Calculated properties

With CCSD(T)//ωB97X-D3(BJ), we obtain for the gas-phase dissociative electron attachment e⁻ + BMe2(OEt) → BMe2 + OEt⁻ (remark: not checked against measurements) a minimum energy thermochemically required for the reaction at 0 K of 4.24 eV.
With PBE0-D3(BJ)//ωB97X-D3(BJ), we obtain for RhO2⁻ formation by electron attachment to gas-phase RhO3 with loss of a neutral oxygen atom (remark: not checked against measurements; the double hybrid and the other functionals disagree) a minimum energy thermochemically required for the reaction at 0 K of 0.54 eV.